## the gas-phase oxidative addition Ru(PF3)4 + HCl → RuHCl(PF3)4
transition-state theory with Eckart tunneling on PBE0-D3(BJ)//ωB97X-D3(BJ) results
remark: the same calculation in ωB97M-V missed its lab check on rates; overstated, as the saddle lies below the reactants; may be far slower at low pressure
base-10 logarithm of the limiting high-pressure rate constant k_∞ in cm³ molecule⁻¹ s⁻¹ at 100 °C: -9.4
base-10 logarithm of the limiting high-pressure rate constant k_∞ in cm³ molecule⁻¹ s⁻¹ at 200 °C: -9.5
base-10 logarithm of the limiting high-pressure rate constant k_∞ in cm³ molecule⁻¹ s⁻¹ at 300 °C: -9.8
base-10 logarithm of the limiting high-pressure rate constant k_∞ in cm³ molecule⁻¹ s⁻¹ at 400 °C: -10.3

## single chromium adatom at a close-packed step of Ag(100)
transition-state theory on RPBE with r2SCAN+rVV10's prefactor results
remark: the same calculation in r2SCAN+rVV10 missed its lab check on barriers
on-terrace surface-diffusion hopping rate per path at 25 °C: 290000 s⁻¹
on-terrace surface-diffusion hopping rate per path at 100 °C: 7.5e+06 s⁻¹
on-terrace surface-diffusion hopping rate per path at 250 °C: 3.1e+08 s⁻¹
on-terrace surface-diffusion hopping rate per path at 400 °C: 2.5e+09 s⁻¹

## monoclinic Ga₂O₃, Li–Cl complex (Li(Ga)–Cl(O)), charge 0, spin 1/2, on the Ga site with 4 O at a mean 1.84 Å and the O site with 3 Ga at a mean 1.91 Å, about C1 symmetry, nucleus: Ga with 4 O at 1.83 to 1.86 Å, 3.22 Å from the atom with the most spin
DFT-HSE06 results
remark: the isotropic part lacks core polarization
smallest-magnitude principal value of the ⁶⁹Ga hyperfine tensor: -17.5 MHz
gallium-69 hyperfine parameter along the principal axis of second-strongest coupling: -19.1 MHz
largest-magnitude principal value of the ⁶⁹Ga hyperfine tensor: -19.4 MHz

## (0001)-oriented β-Si₃N₄ with 6.0 NH₂ and 6.0 NH surface species per nm², band of the free N-H stretch of hydrogen-bonded NH2 bonded to Si (the higher in wavenumber of 2 such; one mode per cell) at the reacting site before the step N-H* + N-Hf(NH2)3* → (N)2Hf(NH2)2* + NH3 (earlier: HfCl4 binds at N-H and loses Cl as HCl, then NH3 replaces the grafted group's Cl with NH2, releasing HCl (three times)), 1.5 nm² cell
r2SCAN+rVV10 results
remark: such values missed their lab check in r2SCAN+rVV10; rough for a hydrogen-bonded group
ν_anh (Morse estimate): 3397 cm⁻¹

## GaAs (F-43m) with Zr on 6.25% of the Ga sites (1.4×10²¹ cm⁻³), periodic array of neutral dopants, at the undoped r2SCAN lattice, no spin-orbit coupling
LAK on r2SCAN geometries results
remark: not checked against measurements
mean energy of the second-lowest minority-spin zirconium d level in the conduction band above the valence band maximum: 4.38 eV
lowest energy of the second-lowest minority-spin Zr-d-like band in the conduction band above the valence band maximum: 4.05 eV
second-lowest minority-spin Zr-d level in the conduction band, top edge vs. VBM: 4.74 eV
filling of the second-lowest minority-channel Zr d resonance in the conduction band: 0.0 %
Zr character of the second-lowest minority-spin Zr-d level in the CB: 30 %

## amorphous In-Zn oxide (In:Zn = 5:1), O atom (bonded to 2 In and 2 Zn at 1.94 to 2.12 Å), defect-free, quenched sample 4
DFT-r2SCAN results
remark: such values missed their lab check; a learned potential made the glass
¹⁷O quadrupole coupling constant (C_Q): 2.33 MHz
quadrupole asymmetry parameter η: 0.19

## fluorinated m-HfO₂(001) (7.6 bridging F nm⁻²) after exchange of 1.9 O nm⁻² for 2 F apiece, reaction O(surface) + 2 HF(g) → 2 F(surface) + H2O(g), 1.05 nm² cell
HSE06//r2SCAN+rVV10 results
remark: not checked against measurements; a rebuilt layer, which a real surface needn't reach; the starting surface has a lower form
average reaction energy from zero to this coverage: -1.68 eV
mean ΔE_rxn from 0.9 nm⁻² up to this coverage: -1.61 eV

## the reaction Ir(cod)(Cp)* → Ir(Cp)* + cod* on Ir(111) precovered with 1.2 (Cp) per nm², 1.61 nm² cell, cod: 1,5-cyclooctadiene
optB88-vdW//rev-vdW-DF2 results
remark: the same calculation in rev-vdW-DF2 missed its lab check on clean surfaces' barriers; a stray imaginary mode, so a lower structure may lie near; DFT didn't follow the whole path
forward activation barrier from the adsorbed reactant: 2.23 eV
TS energy vs. gas-phase reactant: 0.97 eV

## antipolar orthorhombic Pbca Hf₀.₅Zr₀.₅O₂ with cation fractions of 3.12% germanium and 3.12% cerium, stress-free, one quasi-random Hf15Zr15GeCeO64 cell
DFT (LDA) results
remark: not checked against measurements
smallest pseudocubic lattice constant: 4.977 Å
b_pc (a_pc ≤ b_pc ≤ c_pc): 5.022 Å
longest pseudocubic lattice parameter: 5.190 Å

## amorphous In-Zn-O with In:Zn = 1:1, O atom (bonded to 1 In and 3 Zn at 1.90 to 2.13 Å), defect-free, quenched sample 7
DFT-r2SCAN results
remark: such values missed their lab check; a learned potential made the glass; the sign means little, as η is near 1
¹⁷O quadrupole coupling constant (C_Q): -1.01 MHz
quadrupole asymmetry parameter η: 0.92

## amorphous In-Ga-O with In:Ga = 3:1, 108 O atoms, defect-free, quenched sample 8
DFT-r2SCAN results
remark: such values missed their lab check; a learned potential made the glass
mean absolute ¹⁷O quadrupolar coupling constant C_Q over all sites: 3.34 MHz
mean absolute ¹⁷O quadrupolar coupling constant C_Q over the 44 sites coordinated by 3 metal atoms: 4.68 MHz
mean absolute ¹⁷O quadrupolar coupling constant C_Q over the 63 sites coordinated by 4 metal atoms: 2.36 MHz

## SiH₄* → SiH₃* + H* on a CoSi(100) slab (Co/Si-terminated) with a preadsorbed EtCp coverage of 1.9 nm⁻², 1.56 nm² cell
harmonic transition-state theory on optB88-vdW//rev-vdW-DF2 results
remark: the same calculation in rev-vdW-DF2 missed its lab check on clean surfaces' barriers; the saddle has no imaginary mode on a rigid slab; the saddle is mainly another motion than the bond's breaking
log10 of the backward rate constant in site⁻¹ s⁻¹ at 300 °C and unit coverages: 9.9
log10 γ (reaction probability per gas-phase collision with the surface, no blocking by the layer, 300 °C): 0.0